Calculated properties

revPBE run on hexagonal ordered Si0.5Sn0.5 (#194) finished: total DOS at the Fermi energy = 0.520 states/eV per atom, average v_F = 9.595 10⁵ m/s
GGA-PBEsol run on orthorhombic Fe2Pt3Ni3 (#25), (001) biaxial strain, ε_∥ = +2.4%, ε_⊥ = 0 finished: spin polarization around the Fermi energy = -54.81 %, maximum local spin moment = 3.143 μ_B, energy relative to the unstrained structure = 20.49 meV per atom, average in-plane stress (tensile positive) = 11.20 GPa
PET-OMAD-S (machine-learned potential) run on rhombohedral Sc3Ga3WO12 (#146) finished: G_VRH = 46.26 GPa, Hill-averaged Young's modulus = 125.3 GPa, elastic modulus C11 = 187.1 GPa, elastic modulus C12 = 92.24 GPa, elastic modulus C13 = 119.6 GPa, elastic modulus C33 = 309.7 GPa
PBE+D3(BJ) run on trigonal PbSiN2 (#156) finished: cell volume per atom = 15.0 Å^3/atom
PET-MAD-S 1.6 (machine-learned potential) run on orthorhombic Al2NP (#26) finished: bulk modulus K = 133 GPa
LDA (VWN) run on tetragonal ordered Mn3Si0.5Sn0.5C (#123) finished: net magnetic moment μ = 0.55 μB/atom
rev-vdW-DF2 run on hexagonal ordered Si0.5Ge0.5C (#187), (10-10) plane strained biaxially by -1.5% finished: calculated minimum direct band gap = 1.590 eV
GGA-PBE run on rhombohedral SnC (#160) finished: electron band mass = 0.07 m0